clean (-111) surface of monoclinic ZrO2, ordered monolayer of the carboxylic acid C7HF5O2 (R-COOH → RCOO* + H*, R = pentafluorophenyl, H* on a surface anion), 3.38 molecules per nm², 3 per cell by r2SCAN+rVV10 on rev-vdW-DF2 geometries (remark: not checked against measurements) -> reaction energy per molecule (from the uncoated surface and the gas, negative if favourable) -2.96 eV
bare Au(111), ordered monolayer of the carboxylic acid C12H25NO2 (R-COOH → RCOO* + ½ H2, R = 11-aminoundecyl), 4.58 molecules per nm², 1 per cell by BEEF-vdW on rev-vdW-DF2 geometries (remark: not checked against measurements; without the herringbone reconstruction) -> reaction energy per molecule (from the uncoated surface and the gas, negative if favourable) -0.26 eV, work function of the uncoated surface 5.34 eV
hydroxylated wurtzite ZnO(0001), with 5.6 bridging OH per nm², ordered monolayer of the silanetriol C8H20O3Si (O-H* + R-Si(OH)3 → O-Si(OH)2R* + H2O, R = octyl), 3.7 molecules per nm², 2 per cell by r2SCAN+rVV10 on rev-vdW-DF2 geometries (remark: not checked against measurements; the polar slab has an unscreened field; the silanes aren't cross-linked; protons moved, so the layer isn't quite the equation's product; includes a rearrangement of the surface) -> reaction energy per molecule (from the uncoated surface and the gas, negative if favourable) -2.17 eV
bare Pt(111) substrate, ordered monolayer of the alkyne C12H5F17 (R-C≡CH → RCC* + ½ H2, R = 1H,1H,2H,2H-perfluorodecyl), 2.5 molecules per nm², 1 per cell by BEEF-vdW on rev-vdW-DF2 geometries (remark: not checked against measurements) -> reaction energy per molecule (from the uncoated surface and the gas, negative if favourable) -1.68 eV, work function of the uncoated surface 5.92 eV
bare Ir(111) substrate, ordered monolayer of the carboxylic acid C12H22O2 (R-COOH → RCOO* + ½ H2, R = undec-10-enyl), 5.24 molecules per nm², 1 per cell by optB88-vdW on rev-vdW-DF2 geometries (remark: not checked against measurements; a thicker slab probably binds a little more strongly) -> reaction energy per molecule (from the uncoated surface and the gas, negative if favourable) -1.98 eV